When the (10$\bar{1}$0) face of Au$_5$Cu (P$\bar{6}$2m, #189) (12.7 Å thick film) is calculated with WC, the work function is 5.04 eV.

When the (11$\bar{2}$0) face of Y$_5$CN$_4$ (R$\bar{3}$m, #166) (3.4 Å thick film) is calculated with DFT (PBEsol), the theoretical band gap is 0.00 eV.

When CaAg$_2$SiS$_4$ (I222, #23) is calculated with DFT (PBEsol), the onset of strong absorption (10 per μm) is 2.333 eV, the reflectance at 589 nm is 28.22 %, the refractive index at 589 nm is 3.253, the extinction coefficient at 589 nm is 0.199, the refractive index at 193 nm is 2.056 and the extinction coefficient at 193 nm is 1.822.

When the (11$\bar{2}$0) face of PtAgCu$_5$Al (R3m, #160) (4.2 Å thick film) is calculated with DFT (PBEsol), the surface energy is 1.50 J/m2.

When an aluminum-for-platinum substitution (AlPt) (next to 6 Pt and 6 Rh) in Rh$_5$Pt$_7$ (C2/m, #12) (substitution level 1/21) is calculated with r²SCAN+SOC (remark: doubtful: it includes the strain energy of another functional's geometry), the substitution energy is -2.59 eV.

We ran HISS on the (010) face of BaScAuS$_3$ (P2$_1$/m, #11) (9.8 Å thick film) (remark: doubtful: it includes the strain energy of another functional's geometry) and found that its surface energy is 0.44 J/m2.

We ran r²SCAN+D3(BJ)-ATM on a neutral vacant niobium site (VNb) in Y$_3$NbO$_7$ (C222$_1$, #20) (pure-element reservoirs, 44-atom supercell) (remark: doubtful: it includes the strain energy of another functional's geometry) and found that its formation energy is 16.79 eV.

We ran vdW-DF-cx on a neutral Pd vacancy (10-fold site) in Ca3Pd4Bi2 (C2/m) (36-atom cell, from the pure elements) (remark: doubtful: it includes the strain energy of another functional's geometry) and found that its formation energy is 0.49 eV.

When a two-dimensional (2D) nanosheet of MoSTe (Pmmn, #59) (2-layer) is calculated with HSE06+D3, the cleavage energy is 0.35 J/m2.

We ran GAM on the (100) surface of Co4Pt4Ni (I4/mmm) (7.9 Å film) and found that its work function is 4.65 eV.

When neutral hydrogen at an interstitial site (H$_\text{i}$) in Sc$_5$Sn$_2$Sb (I4/mcm, #140) (32-atom simulation cell) is calculated with r2SCAN meta-GGA, the density of states within about 0.4 eV of the Fermi level is 1.027 states/eV per atom.

When Ca$_2$Au$_2$MgZn$_3$Ga$_2$ (C2, #5) is calculated with r2SCAN meta-GGA, the density is 7.005 g/cm³, the mean distance to the nearest neighbour is 2.692 Å, the lattice constant a is 5.822 Å, the lattice constant b is 11.78 Å, the lattice constant c is 5.812 Å and the β of the conventional cell is 97.20 °.

We ran DFT (PBEsol) on MoCo3Ni4 (I4/mmm) and found that its formation energy is 0.00 eV/atom.

We ran r²SCAN+rVV10 on Mn$_3$Re$_3$Cd$_2$Ge$_4$ (Cmmm, #65) (remark: doubtful: the cell and its end members may not have kept one structure) and found that its energy of mixing from Mn3CdGe2 and Re3CdGe2 in the P6/mmm structure is -39.23 meV/atom.

We ran r2SCAN meta-GGA on a neutral vacant calcium site (VCa) in langasite-type Ca$_3$Al$_3$Si$_2$TaO$_{14}$ (46-atom simulation cell) and found that its mean outward shift of the defect site's first shell of neighbours is 0.191 Å and its largest shift of a host atom is 0.471 Å.

We ran HSE06 hybrid DFT on P substituting for Bi in Ga2SbBi (P-4m2) (1 in 8) and found that its theoretical gap between filled and empty levels is 0.000 eV.